Calculated properties

crystal; case; method; remark; result
HF-mediated Ge–Si bond scission in the SiGe model cluster Ge(OH)F2-SiH3 in water; 3 further explicit waters, etchant at 1 mol/L, associative path; ωB97M-V/C-PCM//B3LYP-D4; "this method missed its lab check; ωB97M-V's barriers for Ge and SiGe are far above those from measured etch rates"; "Δ‡G at 25 °C (greatest increase from the reactants or any preceding local minimum) 194.5 kJ mol⁻¹; lg(k/s⁻¹) per bond from Eyring theory at 25 °C and c(etchant) = 1 mol/L -21.3"
initially clean Ag(111) after adsorption of 3.5 H atoms per nm²; removal of one surface atom as AgH(g), 0.86 nm² cell; r2SCAN+rVV10; "not checked against measurements; an upper bound"; energy required for removal at the least strongly held site found, any ligands being taken from the surface 3.56 eV